Calculated properties

At the r2SCAN level, HfTiO4 (Cm) (+3% biaxial strain in the (010) plane, other dimensions held) (remark: doubtful) shows an effective mass of electrons of 6.75 m_e. According to r²SCAN+rVV10, Ti₂SrCaO₆ (Pmm2, no. 25) has an effective mass of electrons of 0.70 m_e. At the PBE level, LuTaO4 (R-3m) shows an effective mass of electrons of 0.79 m_e. According to vdW-DF-C09, Mo₂W₂Se₇Te (P3m1, no. 156) has an effective mass of electrons of 0.82 m_e. According to rev-vdW-DF2, GeBiSbS₄ (R3m, no. 160) has an effective mass of electrons of 0.23 m_e. At the PBE level, VTaLiNaO₆ (R3, no. 146) (+2.4% equibiaxial strain in (112̄0), other strain components zero) (remark: doubtful) shows an effective mass of electrons of 1.88 m_e. According to PBEsol, GeHfO₃ (Pm3̄m, no. 221) (under 3 GPa pressure) has an effective mass of electrons of 0.27 m_e. According to PBE, BiLi₆KO₆ (R3̄m, no. 166) (ε_[11̄00] = +1.5%, uniaxial) has an effective mass of electrons of 0.50 m_e. According to rev-vdW-DF2, AsI₃ (R3̄, no. 148) (uniaxial strain ∥ [11̄00]: +2%, transverse dimensions constant) has an effective mass of electrons of 0.50 m_e. According to PBEsol, K2TaSbO6 (P4/mmm) has an effective mass of electrons of 0.23 m_e. According to revPBE+D3(BJ), an ultrathin sheet of BN has an effective mass of electrons of 0.89 m_e. At the rev-vdW-DF2 level, Ge₈SSe₇ (Cm, no. 8) (ε_[010] = -2.25%, uniaxial) shows an effective mass of electrons of 0.24 m_e. At the PBEsol level, B2 KI ((110) in-plane biaxial strain of +0.8%) shows an effective mass of electrons of 0.28 m_e. Experiment gives unstrained KI (rock salt, Fm-3m) an electron mass of 0.54 m_e (polaron mass). At the r2SCAN level, CuCsO (I4/mmm, no. 139) shows an effective mass of electrons of 0.39 m_e. At the PBE level, BiLi₆SbO₈ (P2, no. 3) shows an effective mass of electrons of 0.60 m_e. According to vdW-DF, NiBaF₄ (Cmc2₁, no. 36) (remark: doubtful) has an effective mass of electrons of 1.82 m_e. According to r²SCAN+rVV10, HfGeTi₂O₈ (Pmm2, no. 25) has an effective mass of electrons of 0.54 m_e. According to GLLB-SC, Tl₂TeCl₆ (Fm3̄m, no. 225) (ε_[001] = +2%, uniaxial) has an effective mass of electrons of 0.51 m_e. According to PBE, MgBaS₂ (R3̄m, no. 166) has an effective mass of electrons of 0.45 m_e. According to PBE, HfWO5 (I4mm) has an effective mass of electrons of 0.46 m_e. At the LDA level, an ultrathin sheet of GaTe (isotropic in-plane strain of -0.5%) shows an effective mass of electrons of 0.31 m_e. At the WC level, CsCl-type CsBr (Pm3̄m, no. 221) shows an effective mass of electrons of 0.30 m_e. At the PBE level, Sn₂Ni₂ZrHf (R3m, no. 160) (ε_[0001] = +1%, uniaxial) shows an effective mass of electrons of 0.51 m_e. At the GLLB-SC level, Sc₂Ge₂S₅ (P3̄m1, no. 164) shows an effective mass of electrons of 0.41 m_e. At the vdW-DF level, AlSc₃GaN₅ (Cm, no. 8) shows an effective mass of electrons of 0.43 m_e. According to PBEsol, HfZrS4 (P-3m1) (-4.5% uniaxial strain along [1-100]) has an effective mass of electrons of 0.41 m_e. At the LDA level, NbTaY₂O₈ (C2, no. 5) ((100) in-plane biaxial strain of -2.25%) (remark: doubtful) shows an effective mass of electrons of 1.47 m_e. At the rSCAN level, an ultrathin sheet of SnS₂ (isotropic in-plane strain of +4.5%) shows an effective mass of electrons of 0.42 m_e. According to r2SCAN, Al₃YLa₂O₉ (P3̄m1, no. 164) (ε_[112̄0] = +0.8%, uniaxial) has an effective mass of electrons of 0.53 m_e. At the PBEsol level, Al₅ScN₆ (C2/m, no. 12) (ε_[010] = -2%, uniaxial) shows an effective mass of electrons of 0.46 m_e. At the revTPSS level, Al₅PAs₄ (R3m, no. 160) ((0001) in-plane biaxial strain of -1%) shows an effective mass of electrons of 0.31 m_e. At the optB88-vdW level, GeSc₂Se₂Te₂ (Imm2, no. 44) shows an effective mass of electrons of 0.47 m_e.